First-principles data

formula	case	functional	remark	Rice-Wang change in the work of separation per solute atom (negative if embrittling) (solute at its most stable site on either fracture surface) [eV]
Cu at the bcc W Σ5 (210)[001] symmetric tilt GB	one solute per 0.90 nm² of boundary area	PBEsol	only its sign in r2SCAN was checked against measurements	-0.80